Calculated properties

Calculations on La1 Ru2 Sn2 Sr1 (No. 99) with DFT (PBEsol) (remark: without LO-TO splitting) yield a highest-frequency Γ mode without LO–TO splitting of 217 cm-1.
Calculations on I6 Ir1 Li1 Rb2 (No. 164) with DFT (r2SCAN) yield a calculated energy band gap of 1.8 eV.
With DFT (r2SCAN), we obtain for BeMg3SeTeS2 (Cm) (+1.6% uniaxial strain along [010]) a volume of 24 Å³ per atom.
With DFT (r2SCAN), we obtain for As1 Cl1 F4 Fr2 O1 (No. 107) a maximum zone-centre vibrational frequency of the computational cell of 891.5 cm-1.
With AK13, we obtain for As1 Ca4 Cl1 Te2 (No. 139) (constrained to the Ca₄SbTe₂Cl lattice) a calculated energy band gap of 2.7 eV.
Calculations on Zr2TiNbGe2 (P-4m2) with hybrid DFT (HSE06) yield a volume of 18 Å³ per atom.
With DFT (PBEsol), we obtain for Hf1 Pt5 (No. 10) a volume of 16 Å³ per atom.
Calculations on Mo4 Ta1 (No. 139) with hybrid DFT (HSE06) yield a calculated energy band gap of 0.0 eV.
With PET-OMAD-S+D3(BJ) (machine-learned potential), we obtain for As1 F6 O2 P1 (No. 2) (at a pressure of 8 GPa) a volume of 10 Å³ per atom.
With PET-OMAD-S (machine-learned potential), we obtain for BaSrAl4S4Se4 (C222) (at 4 GPa) (remark: without LO-TO splitting) a highest-frequency Γ mode without LO–TO splitting of 492 cm-1.
Calculations on Al1 Mo1 Nb2 (No. 131) with DFT (PBEsol) yield an E_f of -0.2 eV/atom.
Calculations on Al1 Cu2 Ti1 (No. 225) (+2% equibiaxial strain in (110), other strain components zero) with r²SCAN-L yield a density of states within about 0.2 eV of the Fermi energy of 0.445 states/eV per atom, a mean Fermi velocity ⟨v_F⟩ of 4.771 10⁵ m/s, a strain energy of 10.04 meV atom⁻¹ and a mean in-plane normal stress in the tension-positive convention of 6.020 GPa.
Calculations on CdIn2SnO6 (R3) (+1.5% uniaxial strain along [1-100]) with DFT (r2SCAN) yield a lowest zone-center optical phonon frequency (negative if imaginary) of 104.6 cm-1, an average ε_∞ of 4.467 and an orientationally averaged refractive index in the long-wavelength limit of 2.114.
With PET-MAD-S 1.6 (machine-learned potential), we obtain for Ag2 Sc1 Y1 (No. 123) an E_f of -0.3 eV/atom.
With DFT (r2SCAN), we obtain for CaGeSe2 (R-3m) a calculated energy band gap of 1.7 eV.
Calculations on Cu1 Mo1 Ru1 W1 (No. 25) with hybrid DFT (HSE06) yield a volume of 14 Å³ per atom.